formula & system & theory & remark & Mo–H bond length [Å] & shortest Mo–Mo bond [Å] & length of the longest molybdenum–molybdenum bond [Å] \\
\hline
bare Mo(110) & surface Mo atom (bonded to H and 10 Mo; level with the adsorbate-free surface's top heavy atom; one of 2 alike) beside the adsorbed product of the step C5H5* → C5H4* + H* (earlier: Cp is adsorbed alone), coverage 0.89 per nm² & r2SCAN+rVV10 & the product may have lower forms & 1.92 & 2.63 & 3.17 \\